Simulation summary

With r2SCAN with spin–orbit coupling, we obtain for Nb3B4 (Immm) (remark: not checked against measurements) an electron-phonon coupling constant λ of 0.349, an a-axis transport EPC constant of 0.342, a transport electron-phonon coupling constant λtr along b of 0.367, a transport electron-phonon coupling constant λtr along c of 0.366 and an Allen-Dynes logarithmic average phonon frequency of 35.8 meV.